Simulation summary

With r²SCAN, we obtain for ordered Si0.25Ge0.75C (P-43m) (remark: doubtful: two programs disagree under PBEsol) a mean lattice thermal conductivity at 300 K with a single isotope of each element of 303.5 W/(m K).